* TMSCl on clean GaAs(110), intact molecule, surface coverage 0.74 nm^-2: rev-vdW-DF2//r2SCAN+rVV10 (remark: the same calculation in r2SCAN+rVV10 missed its lab check) adsorption energy, negative when adsorption is favourable -0.50 eV
* H2 adsorbed on Al-terminated RuAl(100) precovered with 1.9 tmm per nm², 1.07 nm² cell, tmm: trimethylenemethane: rev-vdW-DF2 (remark: this method missed its lab check on clean surfaces) surface binding energy of the adsorbate, E_b (negative if bound) -0.07 eV, change in adsorbate binding energy from the clean surface (positive = weakened, negative = strengthened) -0.03 eV
* Et2O adsorbed on α-cristobalite SiO2(101) with 4.9 single silanols per nm², coverage 0.61 per nm², intact: rev-vdW-DF2//r2SCAN+rVV10 (remark: the same calculation in r2SCAN+rVV10 missed its lab check) adsorption energy, negative when adsorption is favourable -0.73 eV
* SiMe3Cl adsorbed on Si(100)-(2×1), with one H on each dimer atom, intact molecule, surface coverage 0.85 nm^-2: r2SCAN+rVV10 (remark: not checked against measurements) adsorption energy, negative when adsorption is favourable -0.30 eV
* cyclo-CH2CH2CH2CH2CH2CH2_ads at the Mo(321) surface: optB88-vdW//rev-vdW-DF2 (remark: the same calculation in rev-vdW-DF2 missed its lab check) surface binding energy of the adsorbate, E_b (negative if bound) -0.77 eV, formation energy with CH4(g) and H2(g) as reference states 3.06 eV
* RuO4 on β-Si3N4(0001) with 6.0 F and 6.0 NH per nm², intact molecule, surface coverage 0.67 nm^-2: HSE06-D3//r2SCAN+rVV10 (remark: not checked against measurements; the gap nearly closes, so it's sensitive to the cell and method) adsorption energy, negative when adsorption is favourable -0.47 eV
* cyclo[C(CH3)CH2CH2CH2CH] on Si-terminated PtSi(011) (axes b < a < c): optB88-vdW//rev-vdW-DF2 (remark: the same calculation in rev-vdW-DF2 missed its lab check) surface binding energy of the adsorbate, E_b (negative if bound) -1.81 eV, formation energy with CH4(g) and H2(g) as reference states 3.43 eV
* CF2 adsorbed on hydroxylated monoclinic HfO2(-111) with 2.3 × 10¹⁴ terminal and 2.3 × 10¹⁴ bridging OH per cm², intact molecule, surface coverage 0.76 nm^-2: RPA+rSE@PBEsol//r2SCAN+rVV10 (remark: not checked against measurements; at best metastable, as a reacted form is lower in r2SCAN+rVV10; a bond of the surface opens) adsorption energy, negative when adsorption is favourable -1.36 eV
* surface-bound SiH3Br on silicon-terminated Mo5Si3(110): optB88-vdW//rev-vdW-DF2 (remark: the same calculation in rev-vdW-DF2 missed its lab check) surface binding energy of the adsorbate, E_b (negative if bound) -1.24 eV, formation energy referenced to gas-phase SiH4, HBr and H2 -2.00 eV
* SiI3OCH(CH2N(CH3)2)(CH3) adsorbed on Ni/Si-terminated NiSi(111): RPBE//rev-vdW-DF2 (remark: the same calculation in rev-vdW-DF2 missed its lab check) surface binding energy of the adsorbate, E_b (negative if bound) 0.08 eV, formation energy (against CH4(g), NH3(g), H2O(g), SiH4(g), HI(g) and H2(g)) 3.51 eV
* NO adsorbed on the bare (0001) facet of Ru, intact molecule, surface coverage 0.99 nm^-2: RPBE (remark: the same calculation in r2SCAN+rVV10 missed its lab check) adsorption energy, negative when adsorption is favourable -2.23 eV
* SiF4 on a clean germanium (100) surface, p(2×2) reconstruction with asymmetric (buckled) dimers, intact molecule, surface coverage 0.78 nm^-2: r2SCAN+rVV10 (remark: this method missed its lab check) adsorption energy, negative when adsorption is favourable -0.31 eV
* MoF6 adsorbed on Mo/N-terminated β-Mo2N(001): optB88-vdW//rev-vdW-DF2 (remark: the same calculation in rev-vdW-DF2 missed its lab check) surface binding energy of the adsorbate, E_b (negative if bound) -4.06 eV, formation energy w.r.t. Mo(s) + HF(g) + H2(g) -5.93 eV
* Rh(acac)(CO)2 adsorbed on Rh(211), acac: acetylacetonate: r2SCAN+rVV10//rev-vdW-DF2 (remark: the same calculation in rev-vdW-DF2 missed its lab check; some starts fell apart, so it may be short-lived; the slab's lower magnetic state isn't used) surface binding energy of the adsorbate, E_b (negative if bound) -4.77 eV, E_f (vs. Rh(s), CH4(g), H2O(g), H2(g)) 6.21 eV
* Ta((CH3)3CN)(N(CH3)2)3 adsorbed on Al-terminated Al3Ta(110) precovered with 15.1 H per nm², in-plane cell area 1.86 nm²: RPBE//rev-vdW-DF2 (remark: the same calculation in rev-vdW-DF2 missed its lab check on clean surfaces) surface binding energy of the adsorbate, E_b (negative if bound) 1.04 eV
* hydroxylated monoclinic ZrO2(-111) (4.5 bridging OH per nm²) with adsorbed SiCl2, intact molecule, surface coverage 0.75 nm^-2: RPBE-D3//r2SCAN+rVV10 (remark: not checked against measurements; a bond of the surface opens) adsorption energy, negative when adsorption is favourable -1.95 eV